First-principles data

rutile TiO2, (111) film strained 25% of the way to the lattice of RuO2, space group C2/m, the ideal rutile cell's axes a ≤ b, single domain at 0 K and fixed strain; r2SCAN+rVV10 with PBEsol's Born charges and ε∞ (remark: this method missed its lab check; its symmetry isn't settled; undoped rutile TiO2 comes out much too soft); minimum eigenvalue of the total (electronic + ionic) dielectric tensor 168; intermediate principal static dielectric constant 296; largest principal zero-frequency dielectric constant 401